Computed values

With PET-OMAD-S (machine-learned potential), we obtain for SrAuLiSi2 in #119 a V/N of 18.9 Å3/atom.